Calculated properties

Compound	Space group	Theory	Remark	Result
trigonal SrMg2Bi2	No. 164	HSE	-	ΔH_f -0.73 eV atom⁻¹
hexagonal TiFeGe	No. 189	r²SCAN	-	maximum local moment m_max 2.29 Bohr magnetons; saturation magnetisation μ_0M_s 0.00 T; magnitude of the spin polarization at the Fermi level 0.00 %; min(E_non-FM) − E_FM -92 meV per magnetic atom
orthorhombic Sc5Te2(151) surface	No. 63	r²SCAN+rVV10	-	E_surf 1.07 J m-2
hexagonal SmPt2Zn3	No. 191	r²SCAN	-	compression modulus 133 GPa
orthorhombic MgSbF5	No. 62	HSE	-	V/N 15.0 Å3/atom
defect chalcopyrite ZnIn2Te4(101) surface	-	r²SCAN+rVV10	-	E_surf 0.47 J m-2
monoclinic V3Sb4	No. 12	r²SCAN+rVV10	-	D_calc 7.14 g/cm³; formation energy ΔE_cp relative to the most competing phases 138 meV/atom; cohesive energy 3.83 eV atom⁻¹; density of states at the Fermi energy 0.28 per eV per atom
Ca2Ir	Fm-3m	r²SCAN	-	V/N 26.6 Å3/atom
hexagonal LaPdSn	No. 189	r²SCAN	-	D_calc 8.38 g/cm³; formation energy ΔE_cp relative to the most competing phases -46 meV/atom; cohesive energy 4.75 eV atom⁻¹; density of states at the Fermi energy 0.24 per eV per atom
monoclinic Ti3W(001) surface	No. 11	r²SCAN	on (001), with the saddle 0.62 eV below the gas	H2O dissociation barrier starting from the gas-phase molecule at the r2SCAN level 0.00 eV
orthorhombic CsCuZrSe3	No. 63	r²SCAN+rVV10	-	magnetic moment per atom 0.00 μ_B/atom
monoclinic Mg2CdSe3	No. 15	r²SCAN+rVV10	-	V/N 21.2 Å3/atom
tetragonal LiAlGeSe4	No. 82	r²SCAN+rVV10	-	hole effective mass in the lightest direction 1.19 m₀; maximum eigenvalue of the hole effective-mass tensor 1.51 m₀; absolute VBM offset between spin channels 0.00 eV; splitting between the top two valence bands at the VBM 0.31 eV
hexagonal Ho5Tl4(0001) surface	No. 193	r²SCAN	-	work function Φ 3.12 eV
orthorhombic Zr3AlN(130) surface	No. 63	r²SCAN	on (130), next to Zr	r²SCAN barrier height ΔE‡ for dissociating adsorbed H2 0.06 eV; r²SCAN transition state energy for dissociative chemisorption of H2 -0.38 eV
anatase TiO2	No. 141	the study of doping limits (r²SCAN, against HSE06's band edges)	-	n-type doping limit below the CBM -0.94 eV; E_F − E_V at the p-type doping limit 1.74 eV; lower of the two doping limits, each measured into the gap from its band edge -0.94 eV